Simulation summary

At the AFQMC level, AlSF (P3m1) shows an atomization energy per atom of 4.717 eV atom⁻¹.
At the AFQMC level, cubic CaSiO3 perovskite (Pm-3m) shows an atomization energy per atom of 6.093 eV atom⁻¹.